PET-OMat-S (machine-learned potential) predicts that Ir3Cu4Al3 in P2/m, monoclinic (remark: without LO-TO splitting) has an ω_max(Γ) of 377 cm^-1.